1. Cs2 F6 Pt1(110) slab (space group Fm-3m), 12.7 Å thick film: DFT (r2SCAN) ionization energy 6.9 eV
2. beta-B2O3(010) slab (space group Cmc21), 4.6 Å thick film: DFT (r2SCAN) ionization energy 8.1 eV
3. zinc-blende BeO(110) slab, 8.1 Å thick film: DFT-LDA ionization energy 7.5 eV
4. Po3 Ra2 Sr1(10-10) slab (space group P-3m1), 4.4 Å thick film: DFT (PBEsol) ionization energy 4.3 eV
5. Se1 Zn1(11-20) slab (space group R3m), 8.0 Å thick film: optB88-vdW ionization energy 5.9 eV; vs expt.: Se1 Zn1 (phase not stated): ionisation energy 6.82 eV (photothreshold)
6. Hf1 In2 O7 Si1(010) slab (space group Cm), 13.2 Å thick film: HISS ionization energy 8.5 eV
7. Ga2 In2 P1 Sb3(11-20) slab (space group P3m1), 10.8 Å thick film: HISS+SOC ionization energy 5.1 eV
8. C1 F2 N2 Sr2(11-20) slab (space group P-3m1), 8.0 Å thick film: r2SCAN+D4 ionization energy 4.2 eV
9. antifluorite Mg2Ge(110) slab (space group Fm-3m), 6.7 Å thick film: DFT-LDA (remark: doubtful: the k-points may have missed a band edge, or a crossing of bands) ionization energy 4.3 eV
10. Ge2SnF8, neutral Sn-on-Ge antisite in a sheet, 33-atom cell: DFT (r2SCAN) (remark: doubtful) ionization energy 7.2 eV
11. Au1 Ba1 S3 Sc1(010) slab (space group P21/m), 9.8 Å thick film: HISS ionization energy 5.8 eV
12. Bi2 Co2 Sc1 Ta1(100) slab (space group Pmn21), 8.6 Å thick film: r2SCAN+rVV10 ionization energy 4.2 eV
13. Ag2 O4 Se1(001) slab (space group Fddd), 6.3 Å thick film: r2SCAN+D3(BJ) ionization energy 6.9 eV
14. As1 Cu1 Sr1(11-20) slab (space group P63/mmc), 6.3 Å thick film: DFT-LDA ionization energy 4.0 eV
15. Ga2 In2 S3 Se3(100) slab (space group C2), 4.8 Å thick film: DFT (PBEsol) ionization energy 5.9 eV
16. La1 Rb1 Se2(11-20) slab (space group R-3m), 13.2 Å thick film: r2SCAN+D3(BJ) ionization energy 4.4 eV
17. Ag2 Mg1 Si1 Te4(100) slab (space group I-42m), 9.4 Å thick film: hybrid DFT (HSE06) (remark: doubtful: the cells may differ in a second way, such as a distortion that only some of them made, so their differences needn't come from the stated change) ionization energy 5.6 eV
18. Cs2K2OsO4 (space group C2/m), (010) surface, 12.8 Å film: r2SCAN+D3(BJ) ionization energy 2.4 eV
19. Ca1 P2 Zr1, (11-20) surface slab, about 9 Å thick, orientation given in the ordered crystal's axes, with cadmium in place of the outermost calcium: HSE12s+SOC ionization energy 4.9 eV
20. Al1 In1 S2(100) slab (space group C2), 10.0 Å thick film: optB88-vdW ionization energy 4.8 eV
21. Ag2 Se3 Si1(100) slab (space group Cmc21), 6.0 Å thick film: DFT (r2SCAN) ionization energy 5.6 eV
22. Al1 In4 P2 Sb3(010) slab (space group Cm), 4.4 Å thick film: DFT (r2SCAN) ionization energy 5.3 eV
23. Hg2 S1 Te2 Zn1(100) slab (space group I-4m2), 8.7 Å thick film: r2SCAN+D3(BJ)-ATM ionization energy 5.2 eV
24. F2 O6 P2 Zr1 (space group P-3m1), 2D sheet, 2L: r2SCAN-L ionization energy 7.9 eV